{"compound": "gaseous SiH2(NHtBu)⁻", "system": "singlet, anion of: (tert-butylamido)dihydridosilicon", "method": "ωB97X-D3(BJ)", "stockholder (Hirshfeld) charge on Si [e]": -0.29, "Hirshfeld net atomic charge of each hydrogen atom bonded only to the central silicon atom [e]": -0.16, "Hirshfeld charge on the tert-butylamido ligand [e]": -0.39}
{"compound": "gaseous Si(NHtBu)", "system": "name: (tert-butylamido)silicon", "method": "ωB97X-D3(BJ)", "stockholder (Hirshfeld) charge on Si [e]": 0.04, "Hirshfeld charge on the tert-butylamido ligand [e]": -0.04, "spin population (Hirshfeld) of the silicon atom": 0.87, "Hirshfeld spin population on the tert-butylamido ligand": 0.13}
{"compound": "gaseous SiCl3(OtBu)⁺", "system": "doublet, cation of: (tert-butoxy)trichlorosilane", "method": "ωB97X-D3(BJ)", "stockholder (Hirshfeld) charge on Si [e]": 0.43, "least positive chlorine partial atomic charge (Hirshfeld) [e]": -0.03, "highest net charge on an individual chlorine atom from Hirshfeld population analysis [e]": -0.01, "t-butoxide ligand charge (Hirshfeld) [e]": 0.63, "spin population (Hirshfeld) of the silicon atom": 0.01, "minimum Cl atomic spin population (Hirshfeld)": 0.00}
{"compound": "gaseous SiEtF2", "system": "name: ethyldifluorosilicon", "method": "ωB97X-D3(BJ)", "stockholder (Hirshfeld) charge on Si [e]": 0.43, "Hirshfeld partial charge on the ethyl (Et) ligand [e]": -0.03, "Hirshfeld partial charge on each fluorine atom [e]": -0.20, "spin population (Hirshfeld) of the silicon atom": 0.74, "Hirshfeld spin density on the ethyl group": 0.14, "Hirshfeld N_α − N_β for each F atom": 0.06}
{"compound": "gaseous SiF3(NEt2)⁺", "system": "doublet, cation of: (diethylamino)trifluorosilane", "method": "ωB97X-D3(BJ)", "stockholder (Hirshfeld) charge on Si [e]": 0.70, "Hirshfeld partial charge on each fluorine atom [e]": -0.14, "q_Hirshfeld(NEt2) [e]": 0.70, "spin population (Hirshfeld) of the silicon atom": 0.04, "Hirshfeld N_α − N_β for each F atom": 0.01, "integrated Hirshfeld spin density on the diethylamido ligand": 0.94}
{"compound": "gaseous SiF2(NEt2)⁺", "system": "singlet, cation of: (diethylamido)difluorosilicon", "method": "ωB97X-D3(BJ)", "stockholder (Hirshfeld) charge on Si [e]": 0.87, "Hirshfeld partial charge on each fluorine atom [e]": -0.10, "q_Hirshfeld(NEt2) [e]": 0.33}
{"compound": "gaseous SiMe(OEt)⁺", "system": "doublet, cation of: ethoxo(methyl)silicon", "method": "ωB97X-D3(BJ)", "stockholder (Hirshfeld) charge on Si [e]": 0.71, "q_Hirshfeld(CH₃) [e]": 0.16, "Hirshfeld fragment charge of the ethoxido ligand [e]": 0.13, "spin population (Hirshfeld) of the silicon atom": 0.67, "sum of Hirshfeld atomic spin populations over the methyl ligand": 0.20, "Hirshfeld spin on the OEt group": 0.13}
{"compound": "gaseous Si(nPr)Cl", "system": "name: chloro(propyl)silicon", "method": "ωB97X-D3(BJ)", "stockholder (Hirshfeld) charge on Si [e]": 0.24, "Hirshfeld charge on the propyl ligand [e]": -0.10, "stockholder (Hirshfeld) charge on Cl [e]": -0.14}